Computed values

Q: What does ωB97M-V//r²SCAN+rVV10 give for the reaction O-H* + Hf(OtBu)4 → O-Hf(OtBu)3* + tBuOH (Hf(OtBu)4 = tetrakis(tert-butoxo)hafnium) at a full inhibitor layer of trimethoxy(propyl)silane (bound by Si(nPr)(OMe)3 + H* → SiC5H13O2* + CH4O; 2.8 per nm²) on a-SiO2 (4.1 OH/nm²) (1.45 nm² cell) (remark: not checked against measurements; from a constrained structure, not a true saddle; one patch of a glass that a learned potential made; the slab has a lower form)?
A: The saddle-point energy relative to the isolated reactants is 3.21 eV and the barrier height measured from the adsorbed state is 4.23 eV.